First-principles data

Within r2SCAN+SOC, the (0001) surface of Rh3Pt (space group P63/mmc) (4.4 Å slab) is found to have a work function of 5.3 eV.

The (11-20) surface of Fe5Co (space group P-3m1) (7.9 Å slab) was studied in HSE12s, where its work function equals 4.7 eV.

Within r2SCAN+D3(BJ), an ultrathin sheet of SnP2O6F2 (space group P-3) (thickness 1 layer) is found to have an electron affinity of 3.4 eV.

Within vdW-DF, hafnium at the yttrium position (HfY) (next to 6 S) in Y6Se2S3 (space group C2/m) (on 1 of 18 sublattice sites) (remark: doubtful: it includes the strain energy of another functional's geometry) is found to have a substitution energy of 2.2 eV.

Y4HfN5 (space group I4/m) was studied in DFT (LDA) (remark: doubtful: it includes the strain energy of another functional's geometry), where its formation energy equals -2.4 eV per atom.

Within DFT-HSE06, the (111) surface of Zr2Ir6B (space group Fm-3m) (4.6 Å film) (remark: doubtful: it includes the strain energy of another functional's geometry) is found to have a surface energy of 2.6 J/m².

Within DFT-HSE06, the (101) surface of Y5NiAu4 (space group P4/mmm) (3.4 Å slab) is found to have a density of states within about 0.2 eV of the Fermi level of 1.044 states/eV per atom.

Boron at the gallium position (BGa) in wurtzite gallium phosphide (on 1 of 18 sublattice sites) was studied in BLYP (remark: doubtful: it includes the strain energy of another functional's geometry), where its substitution energy equals 1.1 eV.

A neutral vacancy on the astatine sublattice (VAt) (site 2 of 3) in ordered K0.8Na0.2At (space group R-3m) (30-atom supercell, referenced to the pure elements) was studied in DFT-HSE06 (remark: doubtful: it includes the strain energy of another functional's geometry), where its formation energy equals 3.9 eV.

Within DFT-HSE06, a neutral vacancy on the gold sublattice (VAu) (site 4 of 5) in Sr2Au7Zn (space group P-4m2) (30-atom supercell, referenced to the pure elements) (remark: doubtful: it includes the strain energy of another functional's geometry) is found to have a formation energy of 0.6 eV.

Na2ScCrO4 (space group P2/m) was studied in r2SCAN+rVV10, where its largest spin moment on one atom equals 2.596 μB.

The (100) surface of NaNpCO5 (space group Pmn21) (4.9 Å slab) was studied in HISS, where its computed band gap equals 4.8 eV.

The (11-20) surface of Au3Ag2In4 (space group P3m1) (6.7 Å slab) was studied in DFT-PBEsol, where its surface energy equals 0.8 J/m².

Pd5S2 (space group P-1) was studied in r2SCAN+SOC, where its density of states within about 0.4 eV of the Fermi level equals 0.561 states/eV per atom.

Within DFT-PBEsol, the (110) surface of L10 CoNi (6.9 Å slab) is found to have a density of states within about 0.2 eV of the Fermi level of 1.323 states/eV per atom, a spin polarisation near the Fermi level of -76.36 % and a largest spin moment on one atom of 1.847 μB.

Within r2SCAN+rVV10, zinc at the silicon position (ZnSi) in D03 trimanganese silicide (on 1 of 8 sublattice sites) (remark: doubtful: the cells may be in different spin or electronic states, so their differences needn't come from the stated change) is found to have a density of states within about 0.4 eV of the Fermi level of 0.670 states/eV per atom, a spin polarisation near the Fermi level of 31.08 %, a net spin moment of the cell of 54.76 μB and a largest spin moment on one atom of 3.157 μB.

The (100) surface of ordered InGaS2.5Se0.5 (space group C2) (18.6 Å slab) was studied in DFT-r2SCAN (remark: doubtful: the cells may differ in a second way, such as a distortion that only some of them made, so their differences needn't come from the stated change), where its electron affinity equals 5.0 eV.

Within DFT-HSE06, Zn substituting for Ga in Ta2GaC MAX phase (space group P63/mmc) (1 in 8) is found to have a density of states within about 0.4 eV of the Fermi level of 0.287 states/eV per atom.

The (100) surface of PdFeOTe (space group P4/nmm) (7.7 Å film) was studied in DFT-PBEsol, where its net magnetic moment equals 0.8 μB per atom.

Within DFT-HSE06, copper at the titanium position (CuTi) in Ruddlesden-Popper strontium orthotitanate (on 1 of 5 sublattice sites) (remark: doubtful: it includes the strain energy of another functional's geometry) is found to have a substitution energy of 10.9 eV.

Within r2SCAN+D3(BJ)-ATM+SOC, the (001) surface of Sc3Se (space group Cmcm) (4.2 Å slab) is found to have a density of states within about 0.2 eV of the Fermi level of 1.360 states/eV per atom.

Within r2SCAN+rVV10, a neutral Al vacancy (next to 12 Al) in NiAl7 (space group Fm-3m) (64-atom cell, Al-rich) is found to have a formation energy of 0.7 eV.

A (0001)-oriented film of TaRu3 (≈9 Å thick, Ru → Rh substitution at the outermost Ru sites) was studied in DFT-r2SCAN, where its density of states within about 0.2 eV of the Fermi level equals 0.948 states/eV per atom.

The (001) surface of Zr3Sn (space group Cmcm) (5.1 Å slab) was studied in DFT-r2SCAN, where its mean distance to the nearest neighbour equals 2.959 Å, its distance between the film's outermost nuclei equals 3.090 Å and its shortest distance between two atoms equals 2.908 Å.

Within DFT-r2SCAN, HfPtS2Se2 (space group P3m1) is found to have a computed widest gap near the Fermi level of 0.662 eV and a computed gap between filled and empty levels of 0.662 eV.

Within BEEF-vdW, Rh3Co3Ru2 (space group P2/m) is found to have a density of states within about 0.4 eV of the Fermi level of 1.521 states/eV per atom, a spin polarisation near the Fermi level of -7.24 % and a largest spin moment on one atom of 1.387 μB.

Within DFT-PBEsol, the (11-20) surface of MgPtO3 (space group R3c) (10.3 Å film) is found to have a surface energy of 2.0 J/m².

Zirconium at the titanium position (ZrTi) in Ti2TaSn (space group P42/mmc) (on 1 of 16 sublattice sites) was studied in DFT-PBEsol, where its substitution energy equals 0.0 eV.

Within DFT-PBEsol, Ba4PtAg2 (space group C2/m) (remark: without LO-TO splitting) is found to have a highest zone-center phonon frequency of 116 cm⁻¹.

Zinc at the copper position (ZnCu) in Ti2Pt2NiCuAl2 (space group P-4m2) (on 1 of 4 sublattice sites) was studied in BEEF-vdW, where its density of states within about 0.4 eV of the Fermi level equals 0.599 states/eV per atom.

Within DFT-r2SCAN, a neutral Al vacancy (site 1 of 2) in In2AlN3 (space group P3m1) (36-atom cell, from the pure elements) is found to have a formation energy of 7.8 eV.

Within DFT-HSE06, a neutral native barium interstitial (Ba_i) in Ba5Ag3 (space group Fmmm) (Ba-rich case, periodic cell with 32 atoms) (remark: doubtful: it includes the strain energy of another functional's geometry) is found to have a formation energy of 2.0 eV.